Calculated properties

[HSE06 hybrid DFT] MnCuGa, (11-20) film, about 8 Å thick, with Ag for the outermost Cu: total magnetic moment per atom = 1.32 μ_B/atom
[r2SCAN meta-GGA] Ba2SrFeO6 (space group I4/m) (remark: doubtful): total magnetic moment per atom = 0.40 μ_B/atom
[WC] ZnPd2Fe (space group P4/mmm): total magnetic moment per atom = 0.84 μ_B/atom
[DFT-LDA] L21 AlTiZr2, (110) surface, slab thickness = 7.2 Å: total magnetic moment per atom = 0.41 μ_B/atom
[r2SCAN meta-GGA] Ir2Ru3Mn (space group P2/m): total magnetic moment per atom = 0.31 μ_B/atom
[r2SCAN meta-GGA] Ni4CoFe2 (space group R3m), (11-20) surface, slab thickness = 4.9 Å: total magnetic moment per atom = 1.60 μ_B/atom
[rMS-RPBEl] Fe11Si (space group Cmmm), (010) surface, slab thickness = 17.7 Å: total magnetic moment per atom = 2.11 μ_B/atom
[rVV10] V3CrSe8 (space group R-3m), sheet, 1 layer: total magnetic moment per atom = 0.13 μ_B/atom